| formula | symmetry | theory | remark | ΔE_mix vs. R-3m Cs4Au7Sn2 and R-3m Rb4Au7Sn2 [meV per atom] |
|---|---|---|---|---|
| Cs2Rb2Au7Sn2 | R3m | PBEsol+D3(BJ) | doubtful: it includes the strain energy of another functional's geometry | 0.424 |